DFT results

Crystal  System  Functional  Remark  Result
shorted capacitor of tetragonal (P4mm) BaTiO3 (001) between Ru(0001) electrodes  11 cation planes thick, ending in BaO, hcp Ru strained to fit the film, single domain  r2SCAN+rVV10  not checked against measurements  average out-of-plane polar cation–anion displacement in the bulk 0.14 Å
diffusion of the pair of substitutional O and a vacancy on N sites along the (0001) twin boundary in WC-type TaN  -  r2SCAN  not checked against measurements  activation energy for migration along [11-20] 3.79 eV; activation energy for migration along [-1100] 3.79 eV; lowest-direction migration energy relative to bulk -0.28 eV; migration barrier in the easiest direction minus the bulk's, plus the segregation energy -2.06 eV